r²SCAN run on La2MnTiO6 (P21/c) finished: energy of formation = -3.34 eV/atom